Compound	Symmetry	Method	B0 [GPa]
TiSnSe2Te2	P2/m	rVV10	35